Calculated properties

Ta10Ge6B [P-31m, no. 162] was studied in r2SCAN, where its (ρλ)_max (worst transport axis) equals 22.7 ×10⁻¹⁶ Ω m².
ScOsGe2 [Pbam, no. 55] was studied in r2SCAN, where its avg. Bader vol. (Sc) equals 10.8 Å3, its avg. Bader vol. (Os) equals 20.0 Å3 and its avg. Bader vol. (Ge) equals 17.4 Å3.
Ti2VAl [Fm-3m, no. 225] was studied in r2SCAN, where its d ln M/d ln V equals 1.77 and its modulus of hydrostatic compression equals 120 GPa.
TlAg2TcCl8 [P-1, no. 2] was studied in r2SCAN+rVV10, where its electric field gradient V_zz at Tl equals 21.1 ×10²¹ V/m², its (V_xx − V_yy)/V_zz at the Tl site equals 0.91, its electric field gradient V_zz at Ag equals -5.43 ×10²¹ V/m², its (V_xx − V_yy)/V_zz at the Ag site equals 0.27, its electric field gradient V_zz at Tc equals 3.25 ×10²¹ V/m² and its (V_xx − V_yy)/V_zz at the Tc site equals 0.20.
Within r2SCAN+rVV10, Rb(O2)4F6 [P-1, no. 2] is found to have a magnetic moment per atom of 0.00 μ_B/atom.
Within r2SCAN+U, TlPu2O6 [P312, no. 149] is found to have a formation energy from the elements of -2.40 eV per atom.
Within r2SCAN+rVV10, C24H18Cu2I2N4O3 [C2, no. 5] is found to have a N 2p electron count per atom (filled states) of 3.4, an occupied N 2p band centre relative to the VBM of -6.23 eV, a H 1s electron count per atom (filled states) of 0.6, an occupied H 1s band centre relative to the VBM of -7.01 eV, a Cu 3d electron count per atom (filled states) of 9.8 and an occupied Cu 3d band centre relative to the VBM of -1.33 eV.
Y4BeI5 [C2/m] was studied in r2SCAN+rVV10, where its minimum yttrium–beryllium bond distance d_min equals 2.64 Å and its minimum yttrium–iodine bond distance d_min equals 3.08 Å.
TiFe4Cu [F-43m, no. 216] was studied in r2SCAN, where its magnetic moment per atom equals 1.44 μ_B/atom.
Within r2SCAN + SOC, RbYSe2 [R-3m, no. 166] is found to have a SOC-corrected r2SCAN band gap of 2.18 eV.
Within r2SCAN, K2ZnCr2O8·2H2O [C2/c] is found to have a bulk modulus K of 36 GPa.
Within r2SCAN+rVV10, Sr3Y3MgS8 [R-3m, no. 166] is found to have a ħω_p (intraband, unscreened) of 2.49 eV, a lowest plasmon energy ħω_pl of 1.10 eV, a width of the transparent window on the high-energy side of the plasmon of 2.29 eV, a solar absorptance of an opaque sample of 78 %, a luminous transmittance T_lum for a 10 nm thin film of 94 % and a width of the hyperbolic region of 0.00 eV.
ScZrPd2 [Cmcm, no. 63] was studied in r2SCAN, where its calculated VBM–CBM gap equals 0.00 eV.
Within r2SCAN, La2Ir3Si [R-3m] is found to have an optical reflectivity R at 450 nm of 53 %, an optical reflectivity R at 550 nm of 53 %, an optical reflectivity R at 633 nm of 57 % and an optical reflectivity R at 650 nm of 58 %.
Within r2SCAN, FeRhIrAl [F-43m, no. 216] is found to have a Fe 3d PDOS at E_F (states/eV/Fe atom) of 1.01, a Rh 4d PDOS at E_F (states/eV/Rh atom) of 0.58, an Ir 5d PDOS at E_F (states/eV/Ir atom) of 0.22 and an Al 3p PDOS at E_F (states/eV/Al atom) of 0.14.
KOCN [Ima2, no. 46] was studied in r2SCAN shifted to the HSE06 gap, where its RI at 589 nm (along a) equals 1.46, its index of refraction for b-polarized light (589 nm) equals 1.66 and its refractive index n_c at 589 nm equals 1.67.